With r²SCAN, we obtain for NiEuGe2 (Cmcm) a plasma frequency of 2.93 eV, a rms Fermi velocity of 3.14 ×10⁵ m/s, a resistivity times mean free path of 19.4 ×10⁻¹⁶ Ω m², a lowest plasma frequency of 2.44 eV, a highest plasma frequency of 3.25 eV and a resistivity times mean free path along best axis of 15.4 ×10⁻¹⁶ Ω m².
Calculations on Ga2Cu5Mg (P4/mmm) with r²SCAN yield a plasma frequency of 7.91 eV, a rms Fermi velocity of 11.5 ×10⁵ m/s, a resistivity times mean free path of 9.18 ×10⁻¹⁶ Ω m², a lowest plasma frequency of 7.25 eV, a highest plasma frequency of 8.22 eV and a resistivity times mean free path along best axis of 8.47 ×10⁻¹⁶ Ω m².
With r²SCAN, we obtain for D1a Ni4Mo a plasma frequency of 3.24 eV, a rms Fermi velocity of 2.00 ×10⁵ m/s, a resistivity times mean free path of 11.0 ×10⁻¹⁶ Ω m², a lowest plasma frequency of 2.94 eV, a highest plasma frequency of 3.77 eV and a resistivity times mean free path along best axis of 8.86 ×10⁻¹⁶ Ω m².
With r2SCAN+rVV10, we obtain for Sr2MnAlTe5 (Cmc21) a plasma frequency of 1.07 eV, a rms Fermi velocity of 2.44 ×10⁵ m/s, a resistivity times mean free path of 126 ×10⁻¹⁶ Ω m², a lowest plasma frequency of 0.49 eV, a highest plasma frequency of 1.35 eV and a resistivity times mean free path along best axis of 89.1 ×10⁻¹⁶ Ω m².
Calculations on Ir2HfSi (Cmcm) with r²SCAN yield a plasma frequency of 3.29 eV, a rms Fermi velocity of 3.33 ×10⁵ m/s, a resistivity times mean free path of 17.2 ×10⁻¹⁶ Ω m², a lowest plasma frequency of 2.39 eV, a highest plasma frequency of 4.53 eV and a resistivity times mean free path along best axis of 10.2 ×10⁻¹⁶ Ω m².
With r²SCAN, we obtain for Al3Ga2Ba2 (C2/m) a plasma frequency of 3.10 eV, a rms Fermi velocity of 5.10 ×10⁵ m/s, a resistivity times mean free path of 27.4 ×10⁻¹⁶ Ω m², a lowest plasma frequency of 1.97 eV, a highest plasma frequency of 3.83 eV and a resistivity times mean free path along best axis of 18.9 ×10⁻¹⁶ Ω m².
Calculations on Y2NiIr3Ga4 (P-4m2) with r²SCAN yield a plasma frequency of 4.21 eV, a rms Fermi velocity of 5.26 ×10⁵ m/s, a resistivity times mean free path of 15.1 ×10⁻¹⁶ Ω m², a lowest plasma frequency of 3.33 eV, a highest plasma frequency of 4.59 eV and a resistivity times mean free path along best axis of 12.3 ×10⁻¹⁶ Ω m².
Calculations on AlAg6MgBa2 (R-3m) with r²SCAN yield a plasma frequency of 3.55 eV, a rms Fermi velocity of 5.06 ×10⁵ m/s, a resistivity times mean free path of 21.2 ×10⁻¹⁶ Ω m², a lowest plasma frequency of 2.84 eV, a highest plasma frequency of 3.85 eV and a resistivity times mean free path along best axis of 18.4 ×10⁻¹⁶ Ω m².
Calculations on Zn3Rh3Sb (R-3m) with r²SCAN yield a plasma frequency of 3.59 eV, a rms Fermi velocity of 3.96 ×10⁵ m/s, a resistivity times mean free path of 17.8 ×10⁻¹⁶ Ω m², a lowest plasma frequency of 3.45 eV, a highest plasma frequency of 3.85 eV and a resistivity times mean free path along best axis of 17.2 ×10⁻¹⁶ Ω m².
Calculations on RhCr3N (Pm-3m) with r²SCAN yield a plasma frequency of 3.22 eV, a rms Fermi velocity of 2.58 ×10⁵ m/s and a resistivity times mean free path of 13.6 ×10⁻¹⁶ Ω m².
With r²SCAN, we obtain for VNiRuGa (F-43m) a plasma frequency of 1.53 eV, a rms Fermi velocity of 2.86 ×10⁵ m/s, a resistivity times mean free path of 68.6 ×10⁻¹⁶ Ω m² and a spin polarisation of current of 100 %.
With r²SCAN, we obtain for Au6PdMg2 (C2/m) a plasma frequency of 6.18 eV, a rms Fermi velocity of 9.24 ×10⁵ m/s, a resistivity times mean free path of 13.0 ×10⁻¹⁶ Ω m², a lowest plasma frequency of 5.87 eV, a highest plasma frequency of 6.67 eV and a resistivity times mean free path along best axis of 11.8 ×10⁻¹⁶ Ω m².
Calculations on CoFeBaAs2 (I-4m2) with r²SCAN yield a plasma frequency of 1.55 eV, a rms Fermi velocity of 2.26 ×10⁵ m/s, a resistivity times mean free path of 49.5 ×10⁻¹⁶ Ω m², a lowest plasma frequency of 1.52 eV, a highest plasma frequency of 1.59 eV and a resistivity times mean free path along best axis of 46.9 ×10⁻¹⁶ Ω m².
Calculations on AmNaBO3 (C2/m) with r²SCAN yield a plasma frequency of 0.53 eV, a rms Fermi velocity of 1.39 ×10⁵ m/s, a resistivity times mean free path of 349 ×10⁻¹⁶ Ω m², a lowest plasma frequency of 0.48 eV, a highest plasma frequency of 0.61 eV and a resistivity times mean free path along best axis of 288 ×10⁻¹⁶ Ω m².
Calculations on Ti2HfS (Cmcm) with r²SCAN yield a plasma frequency of 2.62 eV, a rms Fermi velocity of 2.69 ×10⁵ m/s, a resistivity times mean free path of 20.5 ×10⁻¹⁶ Ω m², a lowest plasma frequency of 2.44 eV, a highest plasma frequency of 2.81 eV and a resistivity times mean free path along best axis of 18.8 ×10⁻¹⁶ Ω m².
With r2SCAN+rVV10, we obtain for UPaK2Se4 (P2/m) a plasma frequency of 1.06 eV, a rms Fermi velocity of 1.92 ×10⁵ m/s, a resistivity times mean free path of 90.3 ×10⁻¹⁶ Ω m², a lowest plasma frequency of 0.13 eV, a highest plasma frequency of 1.36 eV and a resistivity times mean free path along best axis of 55.1 ×10⁻¹⁶ Ω m².